DFT results

Q: What does the RPA on formation and cohesion (on r2SCAN's orbitals) give for orthorhombic Li8Sb2Te [#71]?
A: The cohesive energy in the random-phase approximation is 2.59 eV/atom and the formation energy E_f at the RPA level is -0.85 eV/atom.

Q: What does HSE06 give for orthorhombic gallium monoxide [#44]?
A: The calculated Eg (direct) is 2.84 eV.

Q: What does r2SCAN give for the (10-11) surface of CaZn2P2 [P-3m1]?
A: The E_surf is 0.55 J m⁻².

Task: estimate the r2SCAN result for orthorhombic La2ZnGa3 [#69].
Answer: net magnetization 0.06 μ_B/atom

Task: estimate the G0W0@r2SCAN result for monoclinic PbB2Se4 [#14].
Answer: calculated difference between the direct and fundamental G0W0 band gaps without excitonic effects 0.02 eV

Q: What does r2SCAN give for the (310) CsCl-type TiBe surface?
A: The E_surf is 2.83 J m⁻².

Task: estimate the spin-polarised G0W0@r2SCAN+U result for monoclinic vanadium(III) oxide (start: r²SCAN+U).
Answer: E(lowest empty d) − E_CBM (G0W0, r2SCAN+U starting point) 0.00 eV

Task: estimate the r2SCAN result for rhombohedral Y3O [#167].
Answer: shear modulus G 35 GPa and Young's modulus E 90 GPa

Task: estimate the diffusion Monte Carlo on cohesion (with LDA's fixed nodes, against r2SCAN) result for triclinic Cs2Al2O(PO4)2 [#2].
Answer: DMC correction to E_coh 0.00 eV/atom

Q: What does the relaxation of a second structure type (r2SCAN) give for antifluorite Rb2O [Fm-3m]?
A: The change in DFT band gap on going to the rutile structure is -1.33 eV and the ΔV/V_initial (initial phase → rutile phase) is 18.0 %.

Task: estimate the HSE06 result for monoclinic AgMgGaSe3 [#9].
Answer: calculated electronic band gap 2.14 eV

Task: estimate the r2SCAN+rVV10 result for LaCF [C2/m].
Answer: net magnetization 0.00 μ_B/atom